Compound & Space group & Case & Theory & Result \\
\hline
CaTl2Sn & P4/mmm & - & r²SCAN & electronic density of states near the Fermi level (within about 0.2 eV) 0.497 states/eV per atom \\
La$_{2}$Hg & P6$_{3}$/mmc & lattice parameters set to La$_{2}$In values & LAK & theoretical band gap E$_{g}$ 0.00 eV \\